Simulation summary

1. PbPtO₂ (Imma): r2SCAN computed lowest direct bandgap 0.39 eV, computed band-gap energy (incl. SOC) 0.27 eV
2. Tl₃Mg₂MnCl₉ (P3̄m1): HSE06 computed lowest direct bandgap 4.99 eV, computed band-gap energy (incl. SOC) 4.61 eV
3. K₃Ce₂USe₆ (C2/m): HSE06 computed lowest direct bandgap 1.24 eV
4. ordered KMgSb₀.₅P₀.₅ (P4mm): HSE06 computed lowest direct bandgap 1.90 eV, computed band-gap energy (incl. SOC) 1.71 eV, computed lowest direct bandgap including spin-orbit interaction 1.74 eV
5. Cs₃DyEr₂Se₆ (C2/m): HSE06 (remark: 4f levels left out) computed lowest direct bandgap 3.06 eV
6. Rb2NaHoCl6 (I4/m): HSE06 (remark: 4f levels left out) computed lowest direct bandgap 6.80 eV
7. BaAl₂GeS₆ (P1): HSE06 computed lowest direct bandgap 4.00 eV, computed band-gap energy (incl. SOC) 3.88 eV
8. CoAs₂ (Pbca): HSE06 computed lowest direct bandgap 0.95 eV, computed band-gap energy (incl. SOC) 0.94 eV [measured: CoAs2 (P21/c): band gap 0.35 eV (thermal gap, approximate)]
9. MgCdS2 (R3m): HSE06 computed lowest direct bandgap 2.95 eV, computed band-gap energy (incl. SOC) 2.94 eV
10. SrCoSeO₆ (C2): HSE06 computed lowest direct bandgap 2.82 eV
11. Cs7NbIn3As5 (P-1): r2SCAN+rVV10 computed lowest direct bandgap 1.42 eV
12. Gd₄TiO₄Te₄ (C2/m): HSE06 computed lowest direct bandgap 0.22 eV
13. Sr₂PaCl₈ (C2/m): HSE06 computed lowest direct bandgap 3.32 eV
14. RbSm₃F₁₀ (Fm3̄m): HSE06 (remark: 4f levels left out) computed lowest direct bandgap 9.00 eV
15. In6ReO12 (R-3): HSE06 computed lowest direct bandgap 1.56 eV
16. Ac₂U₂O₇ (Fd3̄m): HSE06 computed lowest direct bandgap 1.71 eV
17. Y3GaTe6 (Cmc21): HSE06 computed lowest direct bandgap 1.49 eV, computed band-gap energy (incl. SOC) 1.17 eV, computed lowest direct bandgap including spin-orbit interaction 1.34 eV
18. Lu2TiO5 (Pnma): HSE06 computed lowest direct bandgap 5.25 eV, computed band-gap energy (incl. SOC) 5.02 eV
19. Eu₂SeI₂ (R3̄m): HSE06 computed lowest direct bandgap 1.97 eV
20. C₁₈H₁₄N₄ (P1̄): r2SCAN+rVV10 computed lowest direct bandgap 2.84 eV
21. SrSnOTe (Pbcm): r2SCAN+rVV10 computed lowest direct bandgap 1.41 eV, computed band-gap energy (incl. SOC) 1.23 eV
22. Ag₄O₂N₂S (Pna2₁): r2SCAN computed lowest direct bandgap 1.01 eV
23. Cu₃PO₄ (P3̄m1): GW (G0W0 from r2SCAN) computed lowest direct bandgap 2.13 eV, Z factor at the valence band edge 0.65, quasiparticle weight at the conduction band minimum 0.71, computed band-gap energy (incl. SOC) 1.85 eV, computed lowest direct bandgap including spin-orbit interaction 2.09 eV
24. Ba2PuHfN4 (P4mm): HSE06 computed lowest direct bandgap 1.57 eV